Calculated properties

At the LAK with a full core hole on r²SCAN geometries level, an O atom (of a hydroxyl; neighbours In at 2.09 Å (which has 5 O), In at 2.14 Å (6 O), In at 2.52 Å (7 O); H at 0.996 Å; 1.0 Å from the defect) at interstitial H (charge +1; as a hydroxyl; nearest metals Zn at 2.5 Å, In at 2.6 Å, In at 2.6 Å, In at 2.7 Å and Ga at 2.9 Å) in low-density a-InGaZnO4 model with ρ = 5.53 g·cm⁻³ (remark: such values missed their lab check; a learned potential made the glass) shows a change in oxygen K-edge X-ray absorption onset energy from that of the same atom without the defect of 1.93 eV and a ΔE_centroid (O K-edge XAS, relative to the same atom without the defect) of 1.33 eV.
According to r²SCAN with a full core hole, an O atom (of a hydroxyl; neighbours Zn at 2.03 Å (which has 4 O), In at 2.14 Å (6 O), In at 2.44 Å (6 O); H at 0.973 Å; 0.97 Å from the defect) at interstitial H (charge +1; as a hydroxyl; nearest metals Zn at 2.4 Å, In at 2.6 Å, In at 2.6 Å, Ga at 2.9 Å and Ga at 3.0 Å) in amorphous In-Ga-Zn-O (In:Ga:Zn = 1:2:1) (remark: such values missed their lab check; a learned potential made the glass) has a change in oxygen K-edge X-ray absorption onset energy from that of the same atom without the defect of 1.54 eV and a ΔE_centroid (O K-edge XAS, relative to the same atom without the defect) of 0.76 eV.
According to r²SCAN with half a core hole, an O atom (neighbours In at 2.12 Å (which has 6 O), In at 2.14 Å (6 O), In at 2.18 Å (5 O), In at 2.28 Å (4 O); 3.66 Å from the defect) at an O vacancy (charge 0; the missing O was bonded to 3 In; nearest metals In at 1.7 Å, In at 2.0 Å, In at 2.6 Å, Zn at 3.3 Å and In at 3.6 Å) in amorphous In-Ga-Zn-O (In:Ga:Zn = 3:1:1) (remark: such values missed their lab check; a learned potential made the glass) has a change in oxygen K-edge X-ray absorption onset energy from that of the same atom without the defect of -0.17 eV and a ΔE_centroid (O K-edge XAS, relative to the same atom without the defect) of -0.02 eV.
At the r²SCAN with half a core hole level, an O atom (neighbours Ga at 1.79 Å (which has 4 O), Zn at 1.93 Å (4 O), Zn at 1.94 Å (4 O); 3.59 Å from the defect) at an O vacancy (charge +2; the missing O was bonded to 1 In, 1 Ga and 2 Zn; nearest metals Ga at 2.0 Å, Zn at 2.1 Å, Zn at 2.6 Å, In at 2.7 Å and Zn at 3.2 Å) in amorphous In-Ga-Zn oxide (In:Ga:Zn = 1:1:4) (remark: such values missed their lab check; a learned potential made the glass; includes a lasting rearrangement of the glass) shows a change in oxygen K-edge X-ray absorption onset energy from that of the same atom without the defect of -0.99 eV and a ΔE_centroid (O K-edge XAS, relative to the same atom without the defect) of 0.21 eV.
According to r²SCAN with half a core hole, an O atom (neighbours In at 2.08 Å (which has 5 O), In at 2.13 Å (6 O), In at 2.16 Å (5 O); 2.86 Å from the defect) at an O vacancy (charge 0; the missing O was bonded to 2 In and 2 Zn; nearest metals Zn at 1.6 Å, Zn at 1.9 Å, In at 2.1 Å, In at 2.5 Å and Ga at 3.4 Å) in amorphous In-Ga-Zn-O (In:Ga:Zn = 2:1:1) (remark: such values missed their lab check; a learned potential made the glass) has a change in oxygen K-edge X-ray absorption onset energy from that of the same atom without the defect of -0.53 eV and a ΔE_centroid (O K-edge XAS, relative to the same atom without the defect) of -0.17 eV.
According to r²SCAN with half a core hole, an O atom (neighbours Zn at 2.01 Å (which has 4 O), Zn at 2.03 Å (4 O), In at 2.14 Å (5 O), In at 2.31 Å (4 O); 2.43 Å from the defect) at an O vacancy (charge 0; the missing O was bonded to 3 In and 1 Ga; nearest metals Ga at 1.6 Å, In at 1.9 Å, In at 2.4 Å, In at 2.4 Å and Ga at 3.5 Å) in amorphous In-Ga-Zn-O (In:Ga:Zn = 2:1:2) (remark: such values missed their lab check; a learned potential made the glass) has a change in oxygen K-edge X-ray absorption onset energy from that of the same atom without the defect of -0.10 eV and a ΔE_centroid (O K-edge XAS, relative to the same atom without the defect) of -0.31 eV.